Relaxed structures from a DFT study of a C dangling bond (backed by three Si) near the interface of SiO2 on the polar faces of 4H-SiC

They can include metastable forms and reference structures, such as a clean host or a free molecule. Learned potentials proposed many of the starting structures, and made any amorphous part.

A reaction's end (C91H9O63SSi120, net moment 1 μB), relaxed in r2SCAN:
284
Lattice="11.0972 0 0 -0.4268 11.089 0 -0.8096 0.6209 25.9901" pbc="T T T"
C 4.037 4.625 0.524
C 3.162 7.623 0.634
C 7.943 1.034 0.747
C 4.911 1.625 0.659
C 0.969 5.303 0.745
C 6.143 6.868 0.722
C 8.266 9.021 0.712
C 10.835 0.108 0.766
C 1.87 2.377 0.764
C 9.995 3.045 0.775
C 9.178 6.068 0.812
C 0.172 8.286 0.81
C 5.29 9.814 0.791
C 2.3 10.555 0.765
C 7.005 3.889 0.927
Si 3.608 2.891 1.248
Si 2.743 5.853 1.19
Si 5.71 5.138 1.298
Si 4.864 8.087 1.346
Si 1.884 8.814 1.349
Si 7.021 10.315 1.276
Si 1.442 0.657 1.383
Si 6.574 2.155 1.353
Si 0.589 3.575 1.381
Si 8.735 4.317 1.377
Si -0.234 6.584 1.445
Si 7.844 7.316 1.36
Si 9.972 9.496 1.383
Si 4.016 11.035 1.37
Si 9.618 1.363 1.493
C 2.741 5.843 3.139
C 6.578 2.143 3.25
C 3.606 2.894 3.172
C 5.712 5.112 3.211
C 7.866 7.315 3.241
C 4.865 8.071 3.228
C 1.894 8.802 3.239
C 7.022 10.307 3.198
C 4.021 11.031 3.249
C 1.455 0.665 3.264
C 9.59 1.386 3.33
C 0.606 3.606 3.263
C 8.728 4.356 3.265
C -0.231 6.571 3.297
C 9.989 9.518 3.264
Si 5.297 3.384 3.85
Si 2.328 4.123 3.827
Si 4.435 6.342 3.837
Si 6.582 8.567 3.843
Si 6.158 0.421 3.869
Si 3.171 1.175 3.863
Si 0.197 1.893 3.922
Si 8.287 2.63 3.89
Si 10.437 4.842 3.896
Si 7.427 5.59 3.858
Si 1.486 7.071 3.86
Si 9.572 7.802 3.895
Si 3.594 9.304 3.874
Si 0.607 10.024 3.885
Si 8.715 10.749 3.901
C 2.333 4.124 5.739
C 4.444 6.343 5.739
C 6.581 8.563 5.743
C 6.159 0.413 5.762
C 3.174 1.171 5.766
C 0.191 1.896 5.798
C 8.287 2.631 5.773
C 5.302 3.379 5.751
C 10.434 4.848 5.775
C 7.433 5.593 5.751
C 1.484 7.072 5.755
C 9.575 7.806 5.777
C 3.597 9.302 5.768
C 0.612 10.028 5.78
C 8.715 10.754 5.783
Si 1.471 0.667 6.409
Si 9.569 1.395 6.391
Si 6.576 2.136 6.382
Si 3.603 2.891 6.392
Si 0.63 3.627 6.387
Si 8.719 4.359 6.378
Si 5.72 5.109 6.368
Si 2.752 5.843 6.39
Si -0.226 6.577 6.379
Si 7.856 7.325 6.37
Si 4.875 8.066 6.379
Si 1.898 8.797 6.397
Si 10.001 9.531 6.405
Si 7.007 10.275 6.402
Si 4.026 11.024 6.398
C 7.855 7.333 8.245
C 1.471 0.671 8.299
C 9.57 1.393 8.264
C 6.574 2.128 8.266
C 3.605 2.887 8.292
C 0.636 3.629 8.265
C 8.724 4.358 8.256
C 5.719 5.112 8.251
C 2.751 5.843 8.288
C -0.22 6.583 8.255
C 4.879 8.065 8.274
C 1.899 8.798 8.288
C 10.004 9.536 8.29
C 7.007 10.28 8.293
C 4.026 11.022 8.294
Si 6.986 3.859 8.845
Si 9.155 6.115 8.837
Si 7.867 0.919 8.922
Si 4.875 1.653 8.945
Si 1.901 2.402 8.932
Si 10.032 3.108 8.859
Si 4.026 4.61 8.925
Si 1.045 5.347 8.919
Si 6.157 6.833 8.897
Si 3.181 7.567 8.925
Si 0.19 8.302 8.911
Si 8.29 9.047 8.912
Si 5.302 9.786 8.929
Si 2.323 10.524 8.924
Si -0.672 11.268 8.916
C 10.045 3.098 10.721
C 6.979 3.851 10.696
C 9.156 6.122 10.686
C 7.873 0.924 10.833
C 1.9 2.411 10.838
C 4.031 4.612 10.831
C 1.044 5.345 10.829
C 6.16 6.832 10.794
C 3.186 7.57 10.831
C 0.188 8.297 10.802
C 8.29 9.047 10.807
C 5.304 9.787 10.833
C 2.32 10.526 10.813
C -0.674 11.277 10.809
C 4.874 1.653 10.874
Si 8.726 4.357 11.114
Si 1.466 0.677 11.422
Si 5.765 5.095 11.398
Si -0.264 6.564 11.411
Si 7.876 7.302 11.401
Si 1.891 8.802 11.432
Si 10.008 9.545 11.409
Si 7.015 10.281 11.449
Si 9.581 1.429 11.463
Si 6.601 2.166 11.457
Si 3.594 2.903 11.506
Si 0.597 3.624 11.469
Si 2.757 5.846 11.463
Si 4.896 8.063 11.472
Si 4.016 11.001 11.487
C 8.733 4.342 12.839
C 1.472 0.68 13.28
C 5.809 5.082 13.277
C -0.29 6.537 13.314
C 7.896 7.274 13.299
C 1.874 8.799 13.308
C 10.012 9.562 13.279
C 7.017 10.282 13.338
C 9.58 1.457 13.442
C 6.615 2.178 13.388
C 0.56 3.629 13.426
C 2.775 5.861 13.368
C 4.916 8.058 13.414
C 4.016 10.983 13.408
C 3.576 2.923 13.466
Si 7.63 5.441 13.812
Si 8.349 2.882 13.895
Si 10.189 4.796 13.868
Si 4.545 6.302 13.924
Si 1.416 7.075 13.912
Si 9.591 7.819 13.863
Si 0.614 10.048 13.902
Si 8.725 10.784 13.939
Si 6.166 0.43 13.969
Si 3.161 1.15 13.97
Si 0.221 1.877 14.01
Si 5.34 3.411 13.962
Si 6.659 8.53 13.979
Si 3.555 9.219 14.042
Si 2.243 4.198 14.055
C 8.71 4.41 15.163
H 1.261 7.147 15.36
O 9.537 7.957 15.494
O 6.058 0.438 15.585
O 2.962 1.036 15.604
O 5.495 3.614 15.595
O 4.773 6.165 15.553
O 6.991 8.574 15.613
O 0.675 10.216 15.55
O 8.732 10.536 15.573
O 0.429 1.662 15.673
O 2.001 4.483 15.676
O 3.338 8.947 15.662
Si 8.49 9.026 16.142
Si 1.539 0.551 16.234
H 8.687 4.449 16.248
Si 5.18 4.913 16.506
Si 6.243 0.738 17.145
H 10.411 1.696 17.129
Si 2.409 5.137 17.111
O 2.455 6.753 17.111
Si 3.1 8.247 17.121
O 7.46 1.786 17.313
O 3.892 4.573 17.422
O 6.296 5.291 17.602
O 8.781 8.991 17.707
O 1.669 0.426 17.835
O 4.904 1.424 17.766
O 4.567 8.177 17.788
O 6.129 10.394 17.847
O 10.014 1.471 17.983
O 2.116 9.112 18.072
O 1.515 4.586 18.343
Si 8.619 2.146 18.383
O 8.785 3.77 18.457
O 9.044 6.499 18.638
Si 5.619 9.061 18.624
Si 8.436 7.986 18.921
Si 1.506 10.334 18.942
O 6.82 8.052 19.025
Si 4.593 2.221 19.146
Si 5.92 5.055 19.199
O 3.035 2.619 19.284
O 5.548 3.488 19.372
Si 8.773 5.087 19.402
Si 1.913 3.707 19.662
H 4.867 5.933 19.696
O 0.094 10.02 19.65
O 8.141 1.497 19.793
O 7.293 5.286 20.015
O 4.9 9.579 19.961
O 0.564 2.982 20.196
O 2.543 10.682 20.159
O 4.995 1.191 20.323
O 9.088 8.565 20.268
O 9.816 4.842 20.609
Si 4.094 10.773 20.667
Si -0.984 9.689 20.807
O 2.457 4.654 20.89
Si 8.67 1.156 21.281
Si -0.492 3.588 21.281
O 9.253 10.977 21.276
O 9.555 2.454 21.724
H 7.532 3.964 21.833
O 1.071 6.706 21.75
H 5.737 3.269 21.888
O -0.208 9.041 22.073
O 7.362 0.873 22.217
Si 1.664 5.254 22.181
O 4.538 10.642 22.217
O 0.418 4.224 22.484
S 6.515 4.006 22.692
Si 0.217 7.651 22.753
Si 5.624 11.496 23.085
O 9.99 6.812 23.204
O 2.531 5.512 23.523
O 5.16 1.493 23.862
O 1.159 7.925 24.044
O 8.915 4.479 24.113
O 4.076 3.681 24.239
O 9.705 2.013 24.314
O 3.944 8.201 24.277
O 6.676 8.222 24.302
O 2.38 10.126 24.346
O 8.706 10.35 24.342
O 6.161 10.632 24.325
O -0.022 11.24 24.337
O 2.58 1.593 24.387
O 5.051 5.983 24.392
Si 9.632 5.903 24.484
Si 3.659 5.16 24.64
Si 4.046 2.185 24.771
Si 5.31 7.512 24.848
Si 2.447 8.569 24.775
Si 7.315 9.648 24.85
Si 1.475 11.318 24.914
Si 9.608 11.62 24.892
Si 8.751 3.127 25.031
O 7.393 2.152 25.339
O -0.055 5.695 25.298
O 8.584 6.79 25.359
H 0.984 3.008 25.659
H -0.657 8.858 25.705
H 4.449 10.445 25.689

A reaction's end (C91H9O63SSi120, net moment 1 μB), relaxed in r2SCAN:
284
Lattice="11.0972 0 0 -0.4268 11.089 0 -0.8096 0.6209 25.9901" pbc="T T T"
C 4.036 4.631 0.528
C 3.16 7.616 0.639
C 7.946 1.032 0.738
C 4.91 1.618 0.657
C 0.969 5.299 0.747
C 6.143 6.86 0.718
C 8.263 9.016 0.707
C 10.835 0.101 0.764
C 1.872 2.372 0.761
C 10 3.04 0.777
C 9.178 6.061 0.809
C 0.171 8.28 0.809
C 5.29 9.808 0.788
C 2.301 10.546 0.766
C 7.004 3.884 0.926
Si 3.609 2.889 1.244
Si 2.742 5.85 1.197
Si 6.574 2.15 1.348
Si 5.71 5.133 1.301
Si 4.864 8.081 1.344
Si 7.021 10.312 1.272
Si 1.444 0.651 1.38
Si 0.592 3.571 1.382
Si 8.735 4.311 1.377
Si -0.235 6.579 1.444
Si 7.844 7.311 1.357
Si 1.882 8.808 1.351
Si 9.97 9.49 1.381
Si 4.016 11.029 1.37
Si 9.619 1.358 1.491
C 2.74 5.839 3.143
C 6.579 2.139 3.246
C 3.607 2.891 3.17
C 5.712 5.108 3.212
C 7.866 7.311 3.238
C 4.866 8.067 3.227
C 1.893 8.797 3.24
C 7.022 10.303 3.194
C 4.021 11.027 3.248
C 1.455 0.661 3.262
C 9.59 1.381 3.328
C 0.608 3.602 3.263
C 8.728 4.351 3.265
C -0.232 6.566 3.296
C 9.988 9.514 3.263
Si 5.297 3.379 3.848
Si 2.329 4.119 3.828
Si 4.435 6.339 3.838
Si 6.582 8.564 3.841
Si 6.158 0.417 3.867
Si 3.172 1.171 3.861
Si 0.198 1.889 3.921
Si 8.287 2.626 3.889
Si 10.437 4.838 3.896
Si 7.428 5.587 3.858
Si 1.485 7.067 3.862
Si 9.571 7.798 3.894
Si 3.594 9.3 3.873
Si 0.607 10.02 3.884
Si 8.715 10.745 3.9
C 5.303 3.376 5.749
C 2.333 4.121 5.74
C 4.444 6.34 5.739
C 6.581 8.56 5.741
C 6.16 0.41 5.76
C 3.174 1.168 5.764
C 0.191 1.893 5.797
C 8.287 2.627 5.771
C 10.434 4.845 5.775
C 7.433 5.591 5.75
C 1.483 7.07 5.756
C 9.575 7.803 5.776
C 3.597 9.299 5.767
C 0.612 10.025 5.779
C 8.714 10.751 5.782
Si 1.471 0.665 6.408
Si 9.569 1.392 6.39
Si 6.576 2.133 6.382
Si 3.603 2.888 6.392
Si 0.63 3.624 6.387
Si 8.719 4.356 6.377
Si 5.721 5.106 6.367
Si 2.752 5.84 6.39
Si -0.226 6.575 6.379
Si 7.856 7.323 6.369
Si 4.875 8.064 6.379
Si 1.897 8.795 6.397
Si 10.001 9.528 6.404
Si 7.007 10.273 6.401
Si 4.026 11.022 6.397
C 7.854 7.331 8.245
C 1.471 0.669 8.298
C 9.569 1.391 8.263
C 6.574 2.126 8.265
C 3.605 2.885 8.291
C 0.636 3.627 8.265
C 8.723 4.357 8.255
C 5.719 5.111 8.25
C 2.751 5.841 8.288
C -0.221 6.581 8.255
C 4.879 8.064 8.273
C 1.899 8.797 8.287
C 10.004 9.535 8.289
C 7.007 10.278 8.292
C 4.026 11.02 8.293
Si 6.986 3.857 8.845
Si 9.154 6.114 8.836
Si 7.867 0.917 8.922
Si 4.875 1.652 8.945
Si 1.902 2.401 8.932
Si 10.032 3.106 8.859
Si 4.026 4.608 8.924
Si 1.044 5.346 8.919
Si 6.157 6.831 8.896
Si 3.181 7.566 8.925
Si 0.19 8.3 8.911
Si 8.29 9.045 8.911
Si 5.301 9.784 8.928
Si 2.323 10.523 8.924
Si -0.672 11.266 8.916
C 10.045 3.097 10.72
C 6.979 3.85 10.695
C 9.155 6.121 10.685
C 7.873 0.924 10.832
C 1.9 2.411 10.838
C 4.031 4.611 10.831
C 1.044 5.344 10.829
C 6.16 6.832 10.793
C 3.186 7.57 10.831
C 0.187 8.297 10.802
C 8.29 9.046 10.806
C 5.304 9.786 10.832
C 2.32 10.526 10.813
C -0.674 11.276 10.808
C 4.874 1.652 10.874
Si 8.726 4.356 11.114
Si 1.465 0.677 11.422
Si 5.765 5.094 11.397
Si -0.264 6.563 11.411
Si 7.875 7.301 11.401
Si 1.891 8.801 11.432
Si 10.008 9.545 11.409
Si 7.015 10.281 11.449
Si 9.581 1.428 11.462
Si 6.6 2.165 11.458
Si 3.594 2.903 11.507
Si 0.597 3.623 11.469
Si 2.756 5.845 11.463
Si 4.896 8.063 11.472
Si 4.016 11 11.487
C 8.733 4.342 12.838
C 1.471 0.68 13.28
C 5.809 5.083 13.277
C -0.291 6.537 13.314
C 7.895 7.274 13.299
C 1.874 8.799 13.309
C 10.012 9.562 13.279
C 7.017 10.282 13.336
C 9.58 1.458 13.441
C 6.615 2.179 13.39
C 0.56 3.629 13.426
C 2.775 5.862 13.367
C 4.915 8.06 13.413
C 4.016 10.983 13.409
C 3.577 2.923 13.467
Si 7.63 5.441 13.812
Si 8.349 2.882 13.895
Si 10.188 4.796 13.868
Si 4.545 6.304 13.922
Si 1.416 7.075 13.912
Si 9.591 7.819 13.863
Si 0.614 10.049 13.903
Si 8.725 10.784 13.938
Si 6.166 0.43 13.97
Si 3.16 1.151 13.971
Si 0.221 1.877 14.01
Si 5.341 3.413 13.965
Si 6.658 8.531 13.978
Si 3.554 9.22 14.044
Si 2.244 4.199 14.056
C 8.71 4.41 15.162
H 1.261 7.145 15.36
O 9.536 7.958 15.494
O 6.063 0.433 15.586
O 2.961 1.037 15.604
O 5.498 3.622 15.597
O 4.772 6.172 15.55
O 6.989 8.576 15.612
O 0.674 10.218 15.551
O 8.732 10.538 15.571
O 0.427 1.663 15.673
O 2.003 4.485 15.676
O 3.337 8.948 15.665
Si 8.489 9.028 16.141
Si 1.537 0.553 16.235
H 8.687 4.45 16.247
Si 5.185 4.924 16.507
Si 6.238 0.735 17.147
H 10.408 1.698 17.133
Si 2.411 5.14 17.112
O 2.45 6.757 17.113
Si 3.096 8.251 17.126
O 7.454 1.785 17.32
O 3.896 4.584 17.421
O 6.301 5.318 17.597
O 8.779 8.998 17.706
O 1.666 0.432 17.837
O 4.891 1.411 17.759
O 4.56 8.18 17.798
O 6.126 10.392 17.853
O 10.009 1.475 17.986
O 2.111 9.118 18.075
O 1.519 4.582 18.342
Si 8.614 2.153 18.384
O 8.785 3.778 18.452
O 9.05 6.509 18.636
Si 5.617 9.061 18.632
Si 8.437 7.993 18.919
Si 1.507 10.343 18.947
O 6.82 8.053 19.029
Si 4.609 2.222 19.141
Si 5.932 5.049 19.193
O 3.057 2.636 19.3
O 5.59 3.473 19.31
Si 8.784 5.095 19.398
Si 1.925 3.717 19.669
H 4.871 5.909 19.702
O 0.097 10.034 19.665
O 8.143 1.514 19.8
O 7.304 5.294 20.013
O 4.905 9.575 19.976
O 0.579 2.987 20.209
O 2.551 10.693 20.157
O 5.02 1.189 20.31
O 9.085 8.577 20.266
O 9.837 4.855 20.597
Si 4.102 10.783 20.665
Si -0.989 9.701 20.812
O 2.457 4.685 20.884
Si 8.676 1.177 21.287
Si -0.481 3.604 21.285
O 9.243 10.986 21.284
H 7.086 3.533 21.611
O 9.559 2.474 21.728
O 1.062 6.729 21.747
O -0.227 9.051 22.085
O 7.362 0.931 22.232
Si 1.669 5.281 22.176
O 4.54 10.667 22.221
H 6.871 5.251 22.423
O 0.427 4.246 22.487
S 6.293 4.051 22.553
Si 0.201 7.658 22.757
Si 5.624 11.523 23.086
O 9.979 6.807 23.203
O 2.537 5.563 23.514
O 5.183 1.543 23.855
O 8.927 4.465 24.109
O 1.135 7.925 24.055
O 9.722 2.005 24.315
O 3.975 3.677 24.261
O 3.93 8.156 24.279
O 6.664 8.221 24.294
O 8.698 10.349 24.337
O 6.155 10.639 24.316
O -0.021 11.212 24.341
O 2.588 1.555 24.376
O 5.071 5.954 24.379
O 2.389 10.103 24.35
Si 9.634 5.891 24.483
Si 3.643 5.172 24.64
Si 4.035 2.181 24.768
Si 5.309 7.492 24.847
Si 2.438 8.547 24.779
Si 7.306 9.65 24.844
Si 1.478 11.292 24.914
Si 9.612 11.608 24.89
Si 8.77 3.122 25.032
O 7.408 2.151 25.33
O -0.053 5.693 25.299
O 8.578 6.774 25.355
H 0.987 3.003 25.656
H -0.656 8.852 25.704
H 4.445 10.438 25.686

A reaction's end (C91H9O63SSi120, net moment 1 μB), relaxed in r2SCAN:
284
Lattice="11.0972 0 0 -0.4268 11.089 0 -0.8096 0.6209 25.9901" pbc="T T T"
C 4.04 4.633 0.524
C 3.162 7.619 0.637
C 7.951 1.04 0.734
C 4.915 1.62 0.654
C 0.972 5.302 0.745
C 6.147 6.866 0.717
C 8.267 9.021 0.706
C 10.839 0.105 0.765
C 1.876 2.376 0.761
C 10.008 3.044 0.786
C 9.181 6.068 0.809
C 0.174 8.284 0.808
C 5.292 9.812 0.788
C 2.305 10.55 0.763
C 7.009 3.889 0.923
Si 3.614 2.892 1.242
Si 2.745 5.853 1.193
Si 6.578 2.155 1.347
Si 5.713 5.138 1.298
Si 4.866 8.085 1.344
Si 1.885 8.812 1.349
Si 7.024 10.316 1.27
Si 1.448 0.655 1.38
Si 0.599 3.575 1.386
Si 8.74 4.317 1.377
Si -0.232 6.583 1.444
Si 7.846 7.316 1.357
Si 9.974 9.494 1.38
Si 4.019 11.032 1.369
Si 9.623 1.36 1.494
C 2.743 5.842 3.141
C 6.582 2.142 3.244
C 3.611 2.894 3.168
C 5.716 5.111 3.209
C 7.869 7.314 3.238
C 4.868 8.07 3.225
C 1.896 8.801 3.238
C 7.025 10.308 3.192
C 4.024 11.03 3.247
C 1.459 0.664 3.261
C 9.593 1.384 3.329
C 0.612 3.606 3.265
C 8.731 4.355 3.264
C -0.228 6.57 3.296
C 9.991 9.517 3.262
Si 5.3 3.383 3.847
Si 2.333 4.122 3.828
Si 4.438 6.342 3.836
Si 6.584 8.567 3.84
Si 6.161 0.42 3.866
Si 3.175 1.174 3.861
Si 0.201 1.892 3.921
Si 8.29 2.629 3.888
Si 10.441 4.841 3.896
Si 7.431 5.59 3.857
Si 1.488 7.07 3.86
Si 9.574 7.801 3.893
Si 3.596 9.303 3.872
Si 0.61 10.023 3.883
Si 8.717 10.748 3.9
C 5.305 3.378 5.747
C 2.336 4.123 5.739
C 7.436 5.593 5.749
C 4.446 6.342 5.737
C 6.583 8.563 5.739
C 6.162 0.413 5.758
C 3.176 1.171 5.763
C 0.193 1.895 5.796
C 8.29 2.63 5.77
C 10.437 4.848 5.774
C 1.486 7.072 5.754
C 9.578 7.806 5.775
C 3.599 9.302 5.766
C 0.614 10.028 5.778
C 8.717 10.753 5.781
Si 1.474 0.667 6.408
Si 9.572 1.394 6.389
Si 6.579 2.135 6.381
Si 3.605 2.891 6.391
Si 0.633 3.626 6.386
Si 8.721 4.359 6.377
Si 5.723 5.109 6.366
Si 2.755 5.843 6.389
Si -0.224 6.577 6.378
Si 7.858 7.325 6.368
Si 4.878 8.066 6.377
Si 1.899 8.797 6.396
Si 10.003 9.53 6.404
Si 7.009 10.275 6.4
Si 4.029 11.024 6.396
C 5.721 5.112 8.248
C 7.856 7.333 8.243
C 1.473 0.671 8.297
C 9.571 1.393 8.262
C 6.576 2.128 8.263
C 3.607 2.886 8.29
C 0.638 3.629 8.264
C 8.725 4.358 8.253
C 2.752 5.843 8.286
C -0.219 6.583 8.253
C 4.88 8.066 8.271
C 1.9 8.799 8.285
C 10.005 9.536 8.287
C 7.009 10.28 8.291
C 4.028 11.022 8.291
Si 6.987 3.859 8.843
Si 9.156 6.115 8.835
Si 7.869 0.919 8.921
Si 4.877 1.653 8.944
Si 1.903 2.402 8.931
Si 10.033 3.108 8.858
Si 4.027 4.61 8.923
Si 1.046 5.347 8.918
Si 6.158 6.833 8.895
Si 3.182 7.568 8.923
Si 0.192 8.302 8.91
Si 8.291 9.047 8.91
Si 5.303 9.786 8.927
Si 2.325 10.525 8.923
Si -0.67 11.268 8.915
C 10.046 3.098 10.719
C 6.98 3.851 10.694
C 9.156 6.122 10.683
C 7.873 0.925 10.831
C 1.901 2.412 10.837
C 4.032 4.612 10.829
C 1.044 5.345 10.826
C 6.161 6.833 10.791
C 3.187 7.571 10.828
C 0.188 8.298 10.8
C 8.291 9.047 10.805
C 5.304 9.788 10.83
C 2.321 10.527 10.811
C -0.673 11.277 10.807
C 4.875 1.654 10.872
Si 8.727 4.357 11.113
Si 1.466 0.678 11.42
Si 5.766 5.095 11.395
Si -0.264 6.564 11.409
Si 7.876 7.302 11.399
Si 1.891 8.802 11.431
Si 10.009 9.546 11.408
Si 7.016 10.282 11.448
Si 9.582 1.429 11.462
Si 6.601 2.166 11.457
Si 3.595 2.904 11.505
Si 0.598 3.624 11.467
Si 2.757 5.846 11.46
Si 4.897 8.065 11.469
Si 4.016 11.001 11.486
C 8.733 4.342 12.837
C 1.471 0.681 13.278
C 5.809 5.084 13.274
C -0.29 6.538 13.312
C 7.896 7.274 13.296
C 1.874 8.8 13.307
C 10.013 9.563 13.278
C 7.017 10.282 13.335
C 9.579 1.457 13.441
C 6.615 2.179 13.388
C 0.56 3.63 13.423
C 2.775 5.862 13.363
C 4.915 8.061 13.409
C 4.015 10.984 13.407
C 3.576 2.924 13.465
Si 7.63 5.442 13.81
Si 8.349 2.883 13.894
Si 10.189 4.797 13.867
Si 4.544 6.305 13.917
Si 1.416 7.076 13.91
Si 9.591 7.819 13.861
Si 0.615 10.049 13.902
Si 8.725 10.783 13.939
Si 6.166 0.43 13.969
Si 3.16 1.152 13.97
Si 0.221 1.878 14.008
Si 5.34 3.414 13.962
Si 6.658 8.53 13.975
Si 3.555 9.221 14.043
Si 2.243 4.2 14.053
C 8.71 4.411 15.161
H 1.261 7.147 15.357
O 4.769 6.176 15.545
O 9.535 7.955 15.492
O 0.674 10.219 15.549
O 6.06 0.429 15.584
O 2.959 1.038 15.602
O 5.498 3.623 15.594
O 6.987 8.572 15.609
O 8.73 10.533 15.572
O 0.427 1.664 15.67
O 1.997 4.489 15.672
O 3.34 8.949 15.663
Si 8.486 9.022 16.142
Si 1.536 0.554 16.235
H 8.688 4.45 16.246
Si 5.182 4.927 16.5
Si 6.233 0.725 17.147
H 10.399 1.702 17.13
Si 2.407 5.144 17.107
O 2.448 6.76 17.108
Si 3.095 8.253 17.124
O 7.443 1.781 17.32
O 3.892 4.585 17.412
O 6.296 5.327 17.589
O 8.773 8.982 17.707
O 1.661 0.432 17.835
O 4.88 1.386 17.762
O 4.556 8.18 17.803
O 6.13 10.383 17.849
O 9.999 1.473 17.981
O 2.107 9.12 18.07
O 1.517 4.587 18.338
Si 8.603 2.147 18.386
O 8.771 3.771 18.455
O 9.03 6.493 18.648
Si 5.614 9.06 18.637
Si 8.429 7.981 18.925
Si 1.502 10.341 18.944
O 6.813 8.05 19.04
Si 4.599 2.214 19.134
Si 5.915 5.043 19.178
O 3.047 2.634 19.288
O 5.578 3.467 19.275
Si 8.763 5.079 19.412
Si 1.918 3.716 19.662
H 4.85 5.898 19.69
O 0.093 10.026 19.659
O 8.138 1.504 19.799
O 7.277 5.28 20.017
O 4.904 9.584 19.978
O 0.572 2.992 20.201
O 2.543 10.691 20.157
O 5.005 1.195 20.317
O 9.088 8.563 20.267
O 9.815 4.842 20.61
Si 4.093 10.786 20.668
Si -0.994 9.697 20.808
O 2.455 4.678 20.882
Si 8.669 1.174 21.286
Si -0.489 3.593 21.286
O 9.238 10.978 21.275
O 9.581 2.445 21.735
O 1.064 6.722 21.748
O -0.225 9.048 22.082
O 7.37 0.88 22.232
Si 1.666 5.271 22.174
O 4.523 10.669 22.227
S 6.444 3.983 22.296
H 7.041 5.17 22.419
O 0.423 4.24 22.485
Si 0.203 7.655 22.753
Si 5.623 11.516 23.081
O 9.979 6.805 23.201
O 2.538 5.545 23.514
H 6.202 3.901 23.604
O 5.203 1.565 23.842
O 8.899 4.476 24.127
O 1.137 7.923 24.054
O 9.744 2.019 24.325
O 4.016 3.681 24.261
O 3.93 8.159 24.276
O 6.667 8.23 24.291
O 2.391 10.105 24.348
O 8.693 10.365 24.336
O 6.141 10.643 24.328
O -0.016 11.215 24.34
O 2.599 1.558 24.369
O 5.077 5.962 24.384
Si 9.63 5.898 24.485
Si 3.653 5.175 24.635
Si 4.045 2.181 24.763
Si 5.312 7.501 24.845
Si 2.439 8.549 24.776
Si 7.304 9.66 24.844
Si 1.483 11.297 24.911
Si 9.618 11.614 24.891
Si 8.792 3.127 25.045
O 7.417 2.169 25.326
O -0.058 5.688 25.299
O 8.582 6.791 25.356
H 0.989 3.009 25.655
H -0.653 8.856 25.703
H 4.446 10.44 25.686
